Computed values

- YHfNO2 [I212121], at 5 GPa: DFT-HSE06 calculated energy band gap 3.68 eV
- La3Se4 [R-3m]: r2SCAN+rVV10 incompressibility 33 GPa